DFT results

r2SCAN run on Y4Ir3Ag (space group P4/mmm, #123) finished: D(E_F) with spin-orbit interaction = 0.52 per eV per atom
r2SCAN run on TbZnPO (space group R-3m, #166) finished: energy separation between the two highest valence bands = 0.00 eV
r2SCAN+rVV10 run on CsAgMgS2 (space group Cmme, #67) finished: calculated bandgap energy = 2.7 eV
r2SCAN run on TiPd12In3 (space group P4/mmm, #123) finished: maximum ρλ over the transport axes = 33.0 ×10⁻¹⁶ Ω m²
r2SCAN run on YPd2Au5 (space group Pbam, #55) finished: average imaginary part of the interband relative permittivity (800–2500 nm) = 42
r2SCAN+rVV10 run on C20H20S4Sn (space group I-4) finished: average Bader charge of Sn = 1.75 e, average Bader charge of C = -0.19 e, average Bader charge of H = 0.05 e, average Bader charge of S = 0.25 e
r2SCAN run on Ce2WC2 (space group P4_2/mnm, #136) finished: B_0 = 123 GPa
r2SCAN run on VMnFe6 (space group Pm-3) finished: spectral reflectance R(λ) at 450 nm = 56 %, spectral reflectance R(λ) at 550 nm = 57 %, spectral reflectance R(λ) at 633 nm = 59 %, spectral reflectance R(λ) at 650 nm = 59 %
r2SCAN+U run on BaCu3Mn4O12 (space group Im-3) finished: nearest-neighbour Cu–O distance = 1.91 Å, nearest-neighbour Mn–O distance = 1.97 Å, nearest-neighbour Ba–O distance = 2.68 Å
r2SCAN run on SrTcF6 (space group R-3, #148) finished: net magnetization = 0.4 μB/atom
r2SCAN run on La2Au3In (space group Fmmm, #69) finished: spectral width of the hyperbolic regime = 0.00 eV, average imaginary part of the interband relative permittivity (800–2500 nm) = 38
r2SCAN+rVV10 run on Sr3RhBi3 (space group C2/m, #12) finished: intraband plasma frequency = 2.21 eV, v_F,rms = 3.42 ×10⁵ m/s, ρ_0 × λ = 37.4 ×10⁻¹⁶ Ω m², lowest plasma frequency ω_p = 1.09 eV, ω_p,max = 3.24 eV, best-axis ρλ = 19.4 ×10⁻¹⁶ Ω m²
HSE06 run on K2RaBr6 (space group P-1, #2) finished: calculated bandgap energy = 3.0 eV
r2SCAN+U run on Na8Fe2O7 (space group P2_1/c, #14) finished: conduction-band effective mass = 0.56 m_0
r2SCAN with spin–orbit coupling run on Ba2SiPo2S2 (space group P2_1/m, #11) finished: energy separation of the spin-split valence bands = 0.00 meV, coefficient α of the SOC-induced valence-band spin splitting = 0.00 eV Å, magnitude of the conduction-band spin splitting = 0.00 meV, conduction-band spin-splitting coefficient α = 0.00 eV Å
r2SCAN with spin–orbit coupling run on MgCoRhGa (space group F-43m) finished: μ_orb of Co (spins ∥ [1 −1 1]) = 0.047 μB, μ_orb of Co (spins ∥ [110]) = 0.048 μB